ZrGeS3Te (P3m1) was studied in DFT-HSE06, where its density of states within about 0.2 eV of the Fermi level equals 0.150 states/eV per atom. Within optPBE-vdW, W2Mo4RuAg intermetallic (No. 47) is found to have a density of states within about 0.2 eV of the Fermi level of 1.135 states/eV per atom.